Calculated properties

clean (0001) surface of ruthenium in comparison with amorphous SiO2 bearing 4.1 OH per square nanometer, initial uptake of MoCl5 after the inhibitor acetylacetone (enol) (100 Pa; a full layer wherever it stays), precursor at 10 Pa; transition-state theory on optB88-vdW//r2SCAN+rVV10 (no better than guessing on published processes) (remark: r2SCAN+rVV10 missed its lab check on sticking probabilities; first steps on ideal surfaces, not a film's selectivity; one patch of a glass that a learned potential made; the slab has a lower form; this approach missed its lab check on selectivity; uptake on Ru(0001) is rough; uptake on SiO2 may be too low); lg of the substrate-to-substrate uptake rate ratio, Ru(0001) divided by SiO2, T = 250 °C: 0.0; lg of the substrate-to-substrate uptake rate ratio, Ru(0001) divided by SiO2, T = 400 °C: 0.4; lg of the substrate-to-substrate uptake rate ratio, Ru(0001) divided by SiO2, T = 550 °C: 0.9
Ga2O3 in the amorphous state, O atom (bonded to 3 Ga; 2.91 Å from the defect) at an O vacancy holding one H (charge -1; as H on metal; the missing O was bonded to 3 Ga; nearest metals Ga at 1.7 Å, Ga at 1.9 Å, Ga at 2.3 Å, Ga at 3.4 Å and Ga at 3.6 Å); LAK on r2SCAN geometries (remark: such values missed their lab check; a learned potential made the glass; metals trap two of the electrons, and in HSE06 such forms are almost never as stable as charge +1); ¹⁷O C_Q: 5.25 MHz
gas-phase dissociation HfCpCl → HfCp + Cl; B2GP-PLYP-D3(BJ)//ωB97X-D3(BJ) (remark: not checked against measurements; a ground state's spin is unsure; spin-contaminated); bond dissociation energy D_0: 5.52 eV
HCHO on β-Si3N4(0001) with surface coverages of 6.0 NH2/nm² and 6.0 NH/nm², coverage 0.67 per nm², intact; ωB97M-V//r2SCAN+rVV10 (remark: not checked against measurements; at best metastable, as a reacted form is lower in r2SCAN+rVV10); E_ads (negative for stable adsorption): -0.37 eV
the reaction Al(N(CH3)2)(iPr-amd)* → Al(N(CH3)2)* + iPr-amd* on Al/Co-terminated CoAl(110), iPr-amd: N,N'-diisopropylacetamidinate; optB88-vdW//rev-vdW-DF2 (remark: the same calculation in rev-vdW-DF2 missed its lab check; the program warned about an electronic state); activation energy from the adsorbed reactant: 1.17 eV
isolated system of one neutral calcium atom and one neutral arsenic atom, lowest electronic state found, spin-unrestricted; scalar-relativistic r2SCAN; S² expectation value at an internuclear distance of 0.2 Å: 0.75; S² expectation value at an internuclear distance of 0.25 Å: 0.76; S² expectation value at an internuclear distance of 0.3 Å: 0.75; S² expectation value at an internuclear distance of 0.35 Å: 0.75; S² expectation value at an internuclear distance of 0.4 Å: 0.75; S² expectation value at an internuclear distance of 0.45 Å: 3.76
Ni2Al3 (P-3m1), Co substitutional on Ni; PBEsol + defect scattering theory (remark: not checked against measurements); Δρ_0,avg/c in the dilute limit: 1.81 μΩ cm per at.%
Mo3Si (trimolybdenum silicide) (Pm-3n), bound H–vacancy pair, with the vacancy on the Mo site,; r²SCAN (remark: not checked against measurements); common logarithm of the vacancy content per matrix atom that puts half of the H in H–vacancy complexes at 100 °C: -15.5; common logarithm of the vacancy content per matrix atom that puts half of the H in H–vacancy complexes at 400 °C: -8.7; common logarithm of the vacancy content per matrix atom that puts half of the H in H–vacancy complexes at 800 °C: -5.5
gas-phase dissociation Zr(OMe)4 → Zr(OMe)3 + OCH3; ωB97M-V//ωB97X-D3(BJ) (remark: not checked against measurements); bond dissociation energy D_0: 4.81 eV
HCl adsorbed on fluorinated rutile TiO2(110) with 5.2 terminal and 5.2 bridging F per nm², coverage 0.87 per nm², intact; RPA@PBEsol//r2SCAN+rVV10 (remark: not checked against measurements; depends on the slab's thickness; the surface is metastable, as it has a lower form); E_ads (negative for stable adsorption): -0.15 eV
aqueous oxidation of the Si-H bond of Si(OSiH3)(SiH3)2-H (a cluster model of silicon's native oxide) by H2O2, 3 further explicit waters, etchant at 1 mol/L, multistep oxidation; r2SCAN-D4/SMD//B3LYP-D4 (remark: this method missed its lab check); ΔG‡ at 25 °C (maximum rise in G from the reactants or any prior minimum): 75.2 kJ mol⁻¹; log10(k_Eyring/s⁻¹) per bond at 25 °C with 1 mol/L etchant: -0.4
gaseous Sn(CH2tBu)Cl3, name: trichloro(neopentyl)tin; ωB97X-D3(BJ); center-to-ligand Sn-C separation: 2.113 Å; center-to-ligand Sn-Cl separation: 2.302 Å; C-Sn-Cl bond angle (min.): 110 degrees; ∠(C–Sn–Cl)_max: 119 degrees; smallest Cl–Sn–Cl valence angle: 105 degrees; maximum Cl-Sn-Cl angle: 106 degrees
the Σ3 (22-1)/(001)[1-10] asymmetric tilt grain boundary in rock-salt TaC; r²SCAN (remark: not checked against measurements); GB energy: 2.017 J m⁻²; V_xs/A: 0.11 Å
rutile-type TiO2 with 2 Sn substituted for Ti per 8 formula units, one quasi-random cell, stress-free, space group P1, the ideal rutile cell's axes a ≤ b, single domain at 0 K and fixed strain; r2SCAN+rVV10 with PBEsol's Born charges and ε∞ (remark: this method missed its lab check; functionals disagree on how polar it is; the cell is polar, so this may be a frozen ferroelectric's response; undoped rutile TiO2 comes out much too soft); average static dielectric constant: 134; static relative permittivity along the a axis: 158; total (electronic + ionic) dielectric constant along b: 180; c-axis static κ: 63.9
dehydrated amorphous SiO2 with 1.4 free OH groups per nm² and strained, exposed Si atoms, reaction O-H* + SiHCl3 → O-SiHCl2* + HCl, 1.45 nm² cell, gas at 10 Pa; transition-state theory on ωB97M-V//r2SCAN+rVV10 (remark: r2SCAN+rVV10 missed its lab check on sticking probabilities; a higher saddle may lie on the way; one patch of a glass that a learned potential made; the slab has a lower form; with estimated vibrations); base-10 logarithm of the unimolecular rate constant from the adsorbed state in s⁻¹ at 250 °C: 2.3
gaseous SnHCl2⁻, singlet, anion of: dichlorohydridotin; ωB97X-D3(BJ); Sn–H separation: 1.786 Å; center-to-ligand Sn-Cl separation: 2.477 Å; bond angle ∠(Cl–Sn–Cl): 98 degrees; Cl–Sn–H interatomic angle: 92 degrees
amorphous InGaZnO4 of low density (5.53 g/cm³), Ga atom (neighbours O at 1.84, 1.87, 1.88 and 1.90 Å; nearest metal Zn at 3.21 Å; 4.65 Å from the defect) at an O vacancy (charge +1; the missing O was bonded to 1 In, 1 Ga and 1 Zn; nearest metals Ga at 1.9 Å, In at 2.1 Å, Zn at 2.7 Å, Zn at 2.8 Å and Zn at 3.4 Å); r²SCAN (remark: a learned potential made the glass; it may ionize in a larger cell; this form is never the stable one in HSE06); s contribution to the local spin moment in the PAW sphere: 0.004 electrons; n_p↑ − n_p↓ within the atomic PAW sphere: 0.003 electrons; d spin density integrated over the atom's PAW sphere: 0.001 electrons
slab model of the orthorhombic Pca21 HfO2 (111) surface (free-standing, 5 cation layers), polar axis c, at +3% biaxial strain, with 1 × (OH⁻ added on the positive face and H⁺ added on the negative face) per 48 Å² cell; PBEsol on r2SCAN+rVV10 geometries (remark: not checked against measurements; sensitive to the arrangement of H); vacuum level (VL) offset of the +P face with respect to the −P face: 0.80 eV
reaction of IrH(PF3)4(g) with 9/2 O3(g) to give Ir(s), 4 POF3(g), 9/2 O2(g) and 1/2 H2O(g); ωB97M(2) with measured sublimation enthalpies (remark: the same calculation in ωB97M-V missed its lab check); ΔH(298 K) of reaction: -18.32 eV
gas-phase dissociation PO(OMe)2⁻ → P(OMe)2 + O⁻; ωB97M-V//ωB97X-D3(BJ) (remark: not checked against measurements); fragmentation energy at 0 K: 6.20 eV
wurtzite zinc oxide (P63mc), Au substitutional on Zn, charge 0, spin 1/2, about Cs symmetry, nucleus: Au with 3 O at 2.04 to 2.25 Å, part of the defect and with the most spin; DD-PBE0 on HSE06 geometries (remark: transition-metal guests' couplings missed their lab check; the orbital term is left out, and may be large); ¹⁹⁷Au Fermi contact term a_iso: 165 MHz; ¹⁹⁷Au hyperfine anisotropy parameter (A_∥ − a_iso)/2: -18.4 MHz
amorphous MoO3 with 4.1 OH/nm² (model of the native oxide on Mo), reaction C3H9OSi* + H* → C3H10OSi at a full inhibitor layer of (dimethylamino)trimethylsilane (bound by SiMe3(NMe2) + H* → SiC3H9* + C2H7N; 2.7 per nm²), 1.46 nm² cell; transition-state theory on r2SCAN+rVV10 (remark: this method missed its lab check on layers' densities and losses; an approximate top, which may be no true saddle; one patch of a glass that a learned potential made; the loss may only thin the layer; with estimated vibrations); common logarithm of the net per-site reaction rate in s⁻¹ at 150 °C, competition from other reactions ignored: 0.0; common logarithm of the net per-site reaction rate in s⁻¹ at 250 °C, competition from other reactions ignored: 2.6; common logarithm of the net per-site reaction rate in s⁻¹ at 350 °C, competition from other reactions ignored: 4.3; common logarithm of the net per-site reaction rate in s⁻¹ at 450 °C, competition from other reactions ignored: 5.6
CHC(CH)O(ads) → CHC(C)O(ads) + H(ads) on the Ru(10-15) surface; harmonic transition-state theory on r2SCAN+rVV10//rev-vdW-DF2 (remark: the same calculation in rev-vdW-DF2 missed its lab check on barriers); log10 of the forward rate coefficient in s⁻¹ at 200 °C: 10.6; log10 of the forward rate coefficient in s⁻¹ at 300 °C: 11.0; log10 of the forward rate coefficient in s⁻¹ at 400 °C: 11.4; log10 of the reverse rate constant in s⁻¹ at 300 °C, per site at unit coverages: 6.6
elementary step SiH4* → SiH3* + H* on the Si-terminated (011) surface of PtSi (axes b < a < c); r2SCAN+rVV10//rev-vdW-DF2 (remark: the same calculation in rev-vdW-DF2 missed its lab check); activation energy from the adsorbed reactant: 0.30 eV; energy of the activated complex relative to the reactant in the gas phase: 0.06 eV
the gas-phase dissociation GeH3Br → GeH3 + Br; r2SCAN-D4//ωB97X-D3(BJ) (remark: not checked against measurements); bond dissociation energy D_0: 3.48 eV
aqueous [In(C4H4O6)(OH)(H2O)2], distorted octahedral, singlet, ligand bound by 1 alcohol OH and 2 carboxyl O, protonated at alcohol O and coordinated alcohol O; ligand, in any protonation state: L-tartrate; B3LYP-D4/C-PCM with no outer waters; O-H bond distance (most positive H): 0.973 Å; zero-point vibrational energy (ZPVE): 403.8 kJ mol⁻¹; coordination number of In: 6
gaseous Mo((CH3)3CN)2(N(CH3)2)2, 10 Pa in 100 Pa of N2; unimolecular rate theory on PBE0-D3(BJ) (remark: the same calculation in ωB97M-V missed its lab check on main-group rates); log10 of the total unimolecular decomposition rate constant in s⁻¹ at 100 °C, one-step channels: -11.5; log10 of the total unimolecular decomposition rate constant in s⁻¹ at 200 °C, one-step channels: -5.2; log10 of the total unimolecular decomposition rate constant in s⁻¹ at 300 °C, one-step channels: -2.0; log10 of the total unimolecular decomposition rate constant in s⁻¹ at 400 °C, one-step channels: 0.5; onset temperature of one-step unimolecular decomposition, criterion k_tot = 0.01 s⁻¹: 300 °C
Si(100)-(2×1), with one NH2 and one H on each dimer, and every NH2 on the same side of the row, etch step (*Si)2(*SiH)Si(NH2) + HF(g) → (*Si)2SiF(NH2) + *SiH2 (HF breaking the Si-Si dimer bond), 1.18 nm² cell; HSE06-D3(BJ)//r2SCAN+rVV10 with a ωB97M-V cluster correction (remark: r2SCAN+rVV10 missed its lab check on barriers; a higher saddle may lie on the way); ΔE‡ relative to the adsorbed reactants: 1.88 eV; energy of the transition state with respect to the infinitely separated reactants: 1.19 eV; activation energy of the reverse reaction: 2.82 eV
Hacac adsorbed on Al/Rh-terminated RhAl(110), Hacac: acetylacetone (enol); rev-vdW-DF2; shortest C–Rh bond length between adsorbate and surface: 2.20 Å; shortest O–Al bond length between adsorbate and surface: 1.88 Å; length of the longest C-C bond within the adsorbed species: 1.52 Å; max. C-O bond length (adsorbate): 1.49 Å
gaseous V(NMe2)4, name: tetrakis(dimethylamido)vanadium; binary-encounter-Bethe (BEB) theory on Hartree-Fock orbitals with an ωB97M-V threshold (remark: not checked against measurements; Hartree-Fock's electronic state may differ from DFT's); electron-impact TICS at 8 eV: 0.279 Å²; electron-impact TICS at 10 eV: 1.00 Å²; electron-impact TICS at 12 eV: 2.17 Å²; electron-impact TICS at 15 eV: 4.79 Å²; electron-impact TICS at 20 eV: 11.8 Å²; electron-impact TICS at 30 eV: 22.7 Å²
amorphous In-Ga mixed oxide with a molar In-to-Ga ratio of 2:1, In atom (bonded to 6 O; 3.98 Å from the defect) at interstitial H (charge -1; as a hydroxyl; nearest metals Ga at 2.4 Å, In at 2.4 Å, Ga at 2.4 Å, In at 2.7 Å and Ga at 2.7 Å); r²SCAN (remark: such values missed their lab check, which had only other elements; a learned potential made the glass; the structure isn't a minimum in HSE06; metals trap two of the electrons, and in HSE06 such forms are almost never as stable as charge +1); ¹¹⁵In nuclear quadrupole coupling constant (C_Q): -86 MHz; EFG asymmetry parameter η: 0.54
Pca2₁ HfO2 with 3.12% Ti on the cation sites, stress-free, one quasi-random Hf31TiO64 cell; GGA-PBEsol; mean static dielectric constant at fixed strain: 23.4; static relative permittivity ε_r along the long axis a at constant strain: 20.9; κ along b (static, fixed strain): 26.0; clamped static relative permittivity along the polar axis c: 23.3